Ta (space group No. 136), substitutional Fe, most favorable crystallographically distinct site / DFT (r2SCAN) / Bader charge of Fe -0.79 e / magnetic moment of Fe 2.32 μB / relaxation volume -7.6 Å³ / shortest Fe-Ta distance 2.64 Å